| compound | space group | system | theory | remark | result | experiment |
|---|---|---|---|---|---|---|
| Ag | - | (110)-plane biaxial strain: +1.5% | v2-sregTM | - | density of states within about 0.2 eV of the Fermi level 0.273 states/eV per atom; mean Fermi velocity 13.93 10⁵ m/s; Drude plasma energy (mean over directions) 9.018 eV; resistivity times mean free path, ρλ (mean over directions) 8.618 10⁻¹⁶ Ω m² | unstrained Ag (Fm-3m): plasma energy = 9.1 eV (Drude, interband term separate) |
| Nb3W5 | I-4m2 | - | HSE06 | - | density of states within about 0.2 eV of the Fermi level 0.407 states/eV per atom | - |
| tetragonal CaCdSi | P4/nmm | using the CaMgSi cell parameters | LDA | - | density of states within about 0.2 eV of the Fermi level 0.226 states/eV per atom | - |
| monoclinic NaO₃ | P2₁ | - | r2SCAN+rVV10 | - | density of states within about 0.2 eV of the Fermi level 1.119 states/eV per atom | - |
| orthorhombic NbVFe | Imma | (010)-plane biaxial strain: -1.2% | BLYP | - | density of states within about 0.2 eV of the Fermi level 1.264 states/eV per atom | - |
| Au2CrO2 | P-3m1 | +1% biaxial strain in the (0001) plane | MS-PBEl | doubtful | density of states within about 0.2 eV of the Fermi level 0.357 states/eV per atom | - |
| cubic La₃CaAu | Pm3̄m | using the Sr₃CaAu cell parameters | HSE06 | - | density of states within about 0.2 eV of the Fermi level 2.441 states/eV per atom | - |
| rhombohedral Ti₂CO | R3m | - | PBEsol | - | density of states within about 0.2 eV of the Fermi level 0.215 states/eV per atom; mean Fermi velocity 2.923 10⁵ m/s; shear modulus (Hill average) 152.1 GPa; Young's modulus (Hill average) 376.9 GPa; elastic constant C11 472.9 GPa; elastic constant C12 119.2 GPa | - |
| trigonal Sn₃S₄Te₂ | P3̄m1 | - | rVV10 | - | density of states within about 0.2 eV of the Fermi level 0.389 states/eV per atom; shear modulus (Hill average) 12.91 GPa; Young's modulus (Hill average) 34.00 GPa; elastic constant C11 71.10 GPa; elastic constant C12 29.56 GPa; elastic constant C13 16.75 GPa | - |
| orthorhombic VC | Cmcm | - | WC | - | density of states within about 0.2 eV of the Fermi level 0.505 states/eV per atom; mean Fermi velocity 4.579 10⁵ m/s | - |
| C54-TiSi₂ | - | - | HSE06 | - | density of states within about 0.2 eV of the Fermi level 0.298 states/eV per atom | - |
| trigonal HfMo₂C₃ | P3̄m1 | - | AM05 | - | density of states within about 0.2 eV of the Fermi level 0.506 states/eV per atom | - |
| In2Al3As3Bi2 | R3m | - | rSCAN | - | density of states within about 0.2 eV of the Fermi level 0.090 states/eV per atom | - |
| cubic K₂TiNbO₆ | Fm3̄m | - | MS0 | - | density of states within about 0.2 eV of the Fermi level 0.473 states/eV per atom | - |
| hexagonal Y₃Ni₂CuAl₃ | P6̄2m | - | r2SCAN | - | density of states within about 0.2 eV of the Fermi level 0.640 states/eV per atom | - |
| tetragonal VW₂ | I4/mmm | - | PBEsol | - | density of states within about 0.2 eV of the Fermi level 0.440 states/eV per atom; mean Fermi velocity 7.017 10⁵ m/s | - |
| tetragonal Ti₂W | I4/mmm | (001)-plane biaxial strain: +3% | LDA | - | density of states within about 0.2 eV of the Fermi level 1.817 states/eV per atom; mean Fermi velocity 2.425 10⁵ m/s | - |
| IrB | P4/nmm | - | LDA | - | density of states within about 0.2 eV of the Fermi level 0.326 states/eV per atom; mean Fermi velocity 5.289 10⁵ m/s | - |
| hexagonal CrRh₂ | P6₃/mmc | (112̄0)-plane biaxial strain: +2% | PBEsol | - | density of states within about 0.2 eV of the Fermi level 0.826 states/eV per atom; energy relative to the unstrained cell 17.97 meV/atom; mean in-plane stress, positive in tension 10.82 GPa | - |
| Hf2C | P-31m | on the lattice of Ta2C | HSE06 | - | density of states within about 0.2 eV of the Fermi level 0.621 states/eV per atom | - |
| rhombohedral Sn₃C | R3̄m | - | AM05 | - | density of states within about 0.2 eV of the Fermi level 0.390 states/eV per atom; Drude plasma energy (mean over directions) 7.750 eV; Drude plasma energy (in the basal plane) 8.187 eV; Drude plasma energy (along c) 6.794 eV; resistivity times mean free path, ρλ (mean over directions) 9.681 10⁻¹⁶ Ω m²; resistivity times mean free path, ρλ (in the basal plane) 9.095 10⁻¹⁶ Ω m² | - |
| WTi4 | C2/m | on the lattice of WMo4 | r2SCAN+SOC | - | density of states within about 0.2 eV of the Fermi level 1.241 states/eV per atom | - |
| trigonal Nb₃Se₂Te₄ | P3m1 | - | r2SCAN+rVV10+SOC | - | density of states within about 0.2 eV of the Fermi level 0.988 states/eV per atom | - |
| rhombohedral Ti₃O | R3̄c | - | optB88-vdW | - | density of states within about 0.2 eV of the Fermi level 0.598 states/eV per atom | - |
| IrSi | P4/nmm | - | OFR2 | - | density of states within about 0.2 eV of the Fermi level 0.648 states/eV per atom | - |
| cubic MgRh₂Zn | Fm3̄m | - | rMS-RPBEl | - | density of states within about 0.2 eV of the Fermi level 0.638 states/eV per atom; mean Fermi velocity 5.702 10⁵ m/s | - |
| orthorhombic WCoPt | Imm2 | under uniaxial strain of +1% in the [010] direction | LDA | - | density of states within about 0.2 eV of the Fermi level 0.782 states/eV per atom; mean Fermi velocity 4.055 10⁵ m/s; energy relative to the unstrained cell 0.897 meV/atom; uniaxial stress, positive in tension 2.213 GPa | - |
| tetragonal Ti₂PtAg | P4/mmm | - | PBEsol | - | density of states within about 0.2 eV of the Fermi level 1.144 states/eV per atom; mean Fermi velocity 3.760 10⁵ m/s; shear modulus (Hill average) 59.88 GPa; Young's modulus (Hill average) 160.7 GPa; elastic constant C11 207.8 GPa; elastic constant C12 137.0 GPa | - |
| BaMg2AgGa | I4mm | - | r2SCAN+D3(BJ)-ATM | - | density of states within about 0.2 eV of the Fermi level 0.646 states/eV per atom | - |
| tetragonal WNb₂Mo₃ | P4/mmm | - | HSE06 | - | density of states within about 0.2 eV of the Fermi level 0.377 states/eV per atom | - |
| tetragonal Sc₂S | P4/nmm | - | HSE03 | - | density of states within about 0.2 eV of the Fermi level 0.611 states/eV per atom | - |
| tetragonal Zn₃InO₄ | I4̄2m | - | PBEsol | - | density of states within about 0.2 eV of the Fermi level 0.139 states/eV per atom; shear modulus (Hill average) 33.07 GPa; Young's modulus (Hill average) 91.41 GPa; elastic constant C11 156.2 GPa; elastic constant C12 115.7 GPa; elastic constant C13 115.4 GPa | - |